Computed values

r²SCAN+rVV10 gives a SrTiO3(110)/Pb2O3(100) junction an ideal work of separation of 0.805 J m-2, a d_min (film–substrate) of 2.54 angstrom and a dipole-induced potential shift at the interface of -0.120 eV.